DFT results

We ran LAK on r2SCAN geometries on an In atom (bonded to 6 O; 3.59 Å from the defect) at interstitial H (charge -1; as H on metal; nearest metals Zn at 1.7 Å, In at 1.9 Å, Zn at 2.4 Å, In at 3.1 Å and Ga at 3.5 Å) in amorphous-phase InGaZnO4 (remark: such values missed their lab check, which had only other elements; a learned potential made the glass; usually not the lowest form at this charge) and found that its ¹¹⁵In nuclear quadrupole coupling constant (C_Q) is -141 MHz.